First-principles data

crystal & symmetry & system & theory & remark & result \\
\hline
NaLuRhSb & P-43m, #215 & - & HSE06 hybrid DFT & - & D(E) averaged from about 0.4 eV below to about 0.4 eV above EF 0.155 states/eV per atom \\
NpSbS & P4/nmm & - & DFT (PBEsol) & - & net magnetic moment μ 1.3 Bohr magnetons per atom \\
La4IrRh3Au2 & Cm, #8 & ε_[100] = +2.25%, uniaxial & DFT (PBEsol) & - & D(E) averaged from about 0.2 eV below to about 0.2 eV above EF 0.666 states/eV per atom; energy difference ΔE with respect to the unstrained lattice 2.459 meV/atom; uniaxial stress (tension positive) 1.433 GPa \\
ThCuPO & P4/nmm, #129 & +2% (110) biaxial strain & r2SCAN meta-GGA & - & spectral reflectance at 589 nm 41.98 %; optical constant n at 589 nm 4.212; imaginary refractive index (589 nm) 1.369; optical constant n at 193 nm 2.324; imaginary refractive index (193 nm) 1.870 \\
Hf2Al2C3 & C2/m & - & DFT (PBEsol) & - & ΔHf -0.4 eV per atom \\
Ba3PSb & Pmmn, #59 & - & PET-OMAD-S (machine-learned potential) & - & ΔHf -1.0 eV per atom \\
Nb4GaTe8 & F-43m & - & MACE-MPA-0 (machine-learned potential) & - & Hill shear modulus 26.21 GPa; Young's modulus E in the Hill approximation 67.82 GPa; elastic tensor component C11 85.61 GPa; elastic tensor component C12 39.45 GPa; elastic tensor component C44 28.53 GPa; Poisson's ratio from the Hill-averaged bulk and shear moduli 0.294 \\
MnPdPtO6 & P-31c, #163 & ferromagnetic (0001) planes stacked antiferromagnetically & r2SCAN+rVV10 & - & largest local magnetic moment (spin contribution) 2.912 μ_B; energy relative to the FM-initialized state 0.94 meV per Mn atom \\
SrLaAgZn & Cm & - & MS-B86bl & doubtful: it includes the strain energy of another functional's geometry & energy difference ΔE with respect to the Amm2 ordered configuration -1.946 meV/atom \\
Al3Se2S & C2/c, #15 & - & DFT (PBEsol) & - & mean atomic volume 19 Å3/atom \\
C6H11NO2 & P-1, #2 & - & vdW-DF2 & - & calculated band-gap energy 4.9 eV \\
C10H8ClP3 & P-1, #2 & - & HSE06+D3(BJ) & - & bulk modulus K 9 GPa \\
Na2SnS2Te & Imm2, #44 & - & PBEsol+D3(BJ)-ATM & doubtful & hole effective mass (harmonic mean over directions) 0.736 mₑ \\
Ti2Ni6B & Fm-3m, #225 & - & WC & - & D(E) averaged from about 0.2 eV below to about 0.2 eV above EF 1.370 states/eV per atom \\
Ti2FeF9 & P-3m1 & - & TM & - & net magnetic moment μ 0.2 Bohr magnetons per atom \\
Zr4C2NO & P-1, #2 & - & DFT (PBEsol) & - & ΔHf -1.7 eV per atom \\